crystal	symmetry	functional	V/N [Å^3/atom]
Zr2TiCu2In3	Amm2	HSE03	19.0
GaAl2InPAs3	Pm	r2SCAN-L	23.5